Computed values

the reaction Hf(CH3)2Cp2* → Hf(cyclo[CCHCHCHCH])(CH3)2(Cp)* + H* on Si-terminated HfSi(210) (axes b < c < a) | rev-vdW-DF2 (remark: this method puts whole depositions too far uphill; an adsorbate's ring lies on the surface, and has nearly left its metal) | ΔrE for separately adsorbed species -0.54 eV
the reaction Si(CH3)2(CHCH2)* → Si(CH3)2* + CH2CH* on Al/Cu-terminated η2-CuAl(001) (axes b < c < a) | optB88-vdW//rev-vdW-DF2 (remark: not checked against measurements) | ΔrE for separately adsorbed species 0.70 eV
surface reaction MoP(PF3)2(ads) → Mo(PF3)2(ads) + P(ads) on the Mo/N-terminated (001) plane of β-Mo2N | optB88-vdW//rev-vdW-DF2 (remark: this method puts whole depositions too far uphill) | ΔrE for separately adsorbed species -0.33 eV
elementary step Si(CH3)(OC(CH3)(CHC(CH3)(O)))* → SiOC(CH3)(CHC(CH3)(O))* + CH3* over Pt(111) | optB88-vdW//rev-vdW-DF2 (remark: not checked against measurements) | ΔrE for separately adsorbed species 0.65 eV
the reaction CH3C(CH2)(CH3)NH2* → CH3C(CH)(CH3)NH2* + H* on W(110) | optB88-vdW//rev-vdW-DF2 (remark: not checked against measurements) | ΔrE for separately adsorbed species -0.65 eV
InGaZnO4 with an amorphous structure, reaction Zn-O + NH3 → Zn-NH2 + H-O of one molecule with one Zn-O bond, lowest of all such bonds tested | rev-vdW-DF2 on r2SCAN+rVV10 geometries (remark: the same calculation in r2SCAN+rVV10 missed its lab check on reaction energies; a learned potential made the glass; the search is unsure in glasses with a metal; the attacked bond doesn't fully break) | energy of the product minus that of the free molecule plus the empty glass -0.20 eV
the reaction HCHO* → CH2* + O* on Al-terminated NiAl(100) | RPBE//rev-vdW-DF2 (remark: not checked against measurements) | ΔrE for separately adsorbed species -1.41 eV
CH2CH* → CH2C* + H* on Hf/N-terminated HfN(100) | rev-vdW-DF2 (remark: not checked against measurements) | ΔrE for separately adsorbed species 0.68 eV